First-principles data

the reaction HCHO* → HCO* + H* on Ru(0001) precovered with 1.9 (Cp) per nm², 1.59 nm² cell by r2SCAN+rVV10//rev-vdW-DF2 (remark: the same calculation in rev-vdW-DF2 missed its lab check on clean surfaces' barriers; a reactant or product has no intact minimum; the clean surface's cell may differ in width) → ΔETS relative to the clean surface (gas-phase reference for both) 0.02 eV